First-principles data

We ran GFN1-xTB (tight binding) on IrCo2NiSi8 (C2/m) and found that its VRH shear modulus G is 28.77 GPa, its Young's modulus (Voigt–Reuss–Hill average) is 80.81 GPa, its polycrystalline Poisson's ratio ν (Hill average) is 0.404, its polycrystalline P-wave velocity is 5.638 km s⁻¹, its speed of sound (shear waves, polycrystal) is 2.260 km s⁻¹ and its elastic Debye temperature θ_D is 312.0 K.